EuSe₃Sr₂ in P3̄m1
functional: r2SCAN+rVV10
CIE L*: 48
a* value: 1
yellowness (b*): -5
CIELAB chroma C*: 5

LiYPtGe2 in I-4m2
functional: r2SCAN meta-GGA
CIE L*: 74
a* value: -4
yellowness (b*): 2
CIELAB chroma C*: 4

Co₂Si₂Sm in I4/mmm
functional: r2SCAN meta-GGA
CIE L*: 70
a* value: 2
yellowness (b*): 2
CIELAB chroma C*: 3

Pt₃Y₄Zn in Pmm2
functional: r2SCAN meta-GGA
CIE L*: 72
a* value: 5
yellowness (b*): -2
CIELAB chroma C*: 5

LuO₄Pu₂ in Fd3̄m
functional: r2SCAN+U
CIE L*: 48
a* value: -2
yellowness (b*): 9
CIELAB chroma C*: 9

TiPt3 in Pmmn
functional: r2SCAN meta-GGA
CIE L*: 81
a* value: 0.00
yellowness (b*): -4
CIELAB chroma C*: 4

MgNiIn in P21/m
functional: r2SCAN meta-GGA
CIE L*: 74
a* value: 4
yellowness (b*): -1
CIELAB chroma C*: 4

TmCu4Ag in F-43m
functional: r2SCAN meta-GGA
CIE L*: 82
a* value: -5
yellowness (b*): 6
CIELAB chroma C*: 8